Compound & Symmetry & Functional & Density [g/cm³] & Mean distance to the nearest neighbour [Å] & Lattice constant a [Å] & Lattice constant c [Å] & Mean distance from the Y site to its 4 nearest neighbours [Å] \\
\hline
Y4Ga3AlN8 & P3m1 & DFT-PBEsol & 5.080 & 2.042 & 3.447 & 22.36 & 2.196 \\